Computed values

Task: estimate the r²SCAN50 result for triclinic H3S2 in No. 1.
Answer: computed electronic band gap 8.02 eV

Task: estimate the GGA-PBEsol result for tetragonal AgGa2PSe2 in No. 119 (remark: doubtful: the gap is so narrow that the bands may be inverted).
Answer: CBM effective mass 0.04 m_e

Task: estimate the HSE06 hybrid DFT result for monoclinic ScYO4 in No. 8.
Answer: computed electronic band gap 5.45 eV

Q: What does PET-OMat-S (machine-learned potential) give for orthorhombic Fe5Pt in No. 65?
A: The volume is 12.6 Å3/atom.

Task: estimate the r²SCAN+rVV10 result for tetragonal Mg2YPd2 in No. 139.
Answer: formation energy from the elements -0.61 eV/atom

Task: estimate the HSE06 hybrid DFT result for monoclinic SiSSe in No. 9 (remark: doubtful: two programs disagree under PBEsol).
Answer: a-axis length 8.139 angstrom and b lattice parameter 8.198 angstrom

Task: estimate the GGA-PBEsol result for tetragonal Ti3AuZn2 in No. 99.
Answer: electronic DOS in a window of about ±0.2 eV centered on the Fermi energy 0.636 states/eV per atom, Voigt–Reuss–Hill shear modulus 47.49 GPa, Hill-averaged Young's modulus 127.6 GPa, elastic modulus C11 155.1 GPa, elastic modulus C12 129.5 GPa and elastic modulus C13 124.3 GPa

Q: What does r2SCAN meta-GGA give for Ta2NbMn3Co3Ga3 in Imm2?
A: The computed electronic band gap is 0.19 eV.

Task: estimate the Stillinger-Weber (force field) result for Zn7S6Se in R3m.
Answer: volume 20.2 Å3/atom

Q: What does GGA-PBEsol give for 2H-Si0.5Ge0.5 (+2.4% biaxial strain in the (0001) plane)?
A: The volume is 22.1 Å3/atom.

Task: estimate the r2SCAN meta-GGA result for tetragonal YRhAl5 in No. 123.
Answer: formation energy from the elements -0.67 eV/atom

Task: estimate the r2SCAN meta-GGA result for trigonal Mo2SSeTe2 in No. 156 (remark: doubtful: it includes the strain energy of another functional's geometry).
Answer: formation energy from the elements -0.52 eV/atom